Computed values

[MACE-MPA-0 (machine-learned potential)] CsIn3Br4 in Cmmm: bulk modulus = 15 GPa